{"formula": "Cs₂RbAsF₆", "sg": "Fm3̄m", "case": "+0.8% uniaxial strain along [110]", "xc": "PET-MAD-S 1.6 (machine-learned potential)", "V/N [Å3/atom]": 21.0}
{"formula": "Al5P2As3", "sg": "I-4m2", "case": "+2% biaxial strain in the (110) plane", "xc": "PBEsol", "V/N [Å3/atom]": 22.3}
{"formula": "Pt₃Se₄S₄", "sg": "R3", "xc": "r2SCAN", "remark": "doubtful: the cell and its end members may not have kept one structure", "excess enthalpy over a mechanical mixture of R3̄ Pt₃Se₈ and R3̄ Pt₃S₈ [meV/atom]": 25.25}
{"formula": "NbIrCuAl", "sg": "F-43m", "xc": "r2SCAN", "ΔH_f [eV atom⁻¹]": -0.55}